According to DD-RSH-CAM, substitutional Ni on the Al site in InAl3As4 [P-43m] (ordered alloy) has a nearest-neighbour Ni–As distance, charge state 0 of 2.47 angstrom, a distance of the Ni atom from the lattice site, charge 0 of 0.01 angstrom, a nearest-neighbour Ni–As distance, charge state -1 of 2.48 angstrom and a distance of the Ni atom from the lattice site, charge -1 of 0.11 angstrom.